1. Mg3WO6 (R-3): r2SCAN computed min. direct gap (incl. SOC) 3.77 eV
2. LaCoB3O7 (Cmme, orthorhombic), 300 K: r2SCAN+U phonon thermal conductivity in the a direction inside one 100 nm grain 7.2 W m-1 K-1, intragrain lattice thermal conductivity along b for a grain size of 100 nm 7.2 W m-1 K-1, lattice contribution to the thermal conductivity along c within one grain of size 100 nm 5.1 W m-1 K-1
3. CsZn2(BO3)Cl2 (R32, rhombohedral): r2SCAN static ε_r 4.8
4. Pb6Se5 (C2/m): r2SCAN+SOC (remark: The undoped crystal's own electrons and holes change the coefficient by 10 μV/K or more up to 10²⁰ per cm³ at 300 K, up to 10²¹ at 600 K and up to 10²¹ at 900 K, and the second set's often at heavier doping and lower temperature too. Those values, of which some even have their sign reversed, hang on the overlap, and on giving electrons and holes the same relaxation time. r2SCAN can close a real gap. HSE06 gives these bands no gap) undoped Seebeck coefficient at 300 K -15 μV K⁻¹, undoped Seebeck coefficient at 600 K -14 μV K⁻¹, undoped Seebeck coefficient at 900 K -9 μV K⁻¹
5. SrCaZnSbAs (Cmc21, orthorhombic), conduction electrons: HSE06+SOC thermopower at 900 K for a doping level of 1e+18 cm⁻³ -503 μV K⁻¹, thermopower at 900 K for a doping level of 1e+19 cm⁻³ -339 μV K⁻¹, thermopower at 900 K for a doping level of 1e+20 cm⁻³ -161 μV K⁻¹
6. MgMnSiO5 (P-1, triclinic): r2SCAN+U and HSE06 centre of the most intense infrared absorption band 625 cm⁻¹, intensity of the strongest IR band 1146 km/mol, sum of infrared (IR) band intensities 9034 km/mol, highest polar longitudinal optical phonon frequency 1032 cm⁻¹
7. Pt2Sc2O7 (Fd-3m), electrons: HSE06+SOC maximum power factor divided by relaxation time at 300 K 8.2 ×10¹⁰ W/(m K² s), maximum power factor divided by relaxation time at 600 K 21 ×10¹⁰ W/(m K² s), maximum power factor divided by relaxation time at 900 K 32 ×10¹⁰ W/(m K² s)
8. zinkosite (ZnSO4): r2SCAN % change in a per 1% change in cell volume 0.13, Δb/b (%) per 1% ΔV/V 0.49, percentage change in lattice constant c for a volume change of 1% 0.38
9. Rh2(SeO3)3 (P63/m, hexagonal), 600 K: r2SCAN κ_L along a 2.0 W m-1 K-1, b-direction phonon thermal conductivity k_ph 2.0 W m-1 K-1, lattice thermal conductivity κ_l in the c direction 5.7 W m-1 K-1
10. K2CeCl6 (C2/m, monoclinic): r2SCAN+rVV10 (remark: has imaginary modes) most negative phonon frequency -43 cm⁻¹, highest phonon frequency ω_max 316 cm⁻¹, zone-center wavenumber ν_LO of the highest longitudinal mode 316 cm⁻¹
11. β-BaZrF6, conduction electrons: HSE06+SOC (remark: The electrons are so heavy that they may hop rather than move in bands, which the calculation assumes) thermopower at 900 K for a doping level of 1e+18 cm⁻³ -842 μV K⁻¹, thermopower at 900 K for a doping level of 1e+19 cm⁻³ -643 μV K⁻¹, thermopower at 900 K for a doping level of 1e+20 cm⁻³ -445 μV K⁻¹, thermopower at 900 K for a doping level of 1e+21 cm⁻³ -246 μV K⁻¹
12. YScTeO6 (P-31c, trigonal): r2SCAN static ε_r 13.7